DFT-r2SCAN run on AgIn5Ga4 (P4/mmm) finished: interband ε2 (0.5 eV) = 217, interband ε2 (0.75 eV) = 91, interband ε2 (1 eV) = 66, interband ε2 (1.25 eV) = 44, interband ε2 (1.5 eV) = 40, interband ε2 (2 eV) = 17
r2SCAN + spin-orbit coupling run on monoclinic C₁₂H₁₆CdN₂O₈ (C2/m) finished: valence spin splitting = 0.00 meV, valence spin splitting coefficient α = 0.00 eV Å, conduction spin splitting = 0.00 meV, conduction spin splitting coefficient α = 0.00 eV Å
DFT-r2SCAN run on tetragonal Sr₂CaPt₂ (P4/mbm) finished: colour CIELAB (L*) = 73, colour CIELAB (a*) = -3, colour CIELAB (b*) = 3, colour CIELAB (C*) = 4
DFT-r2SCAN run on orthorhombic CuRhSiS₄ (Imma) finished: electron density of states mass = 1.3 m_e, effective density of conduction states at 300 K = 3.7e+19 per cm³, distance to the next conduction band = 0.00 eV, hole mass = 1.2 m_e, hole density of states mass = 1.8 m_e, effective density of valence states at 300 K = 6e+19 per cm³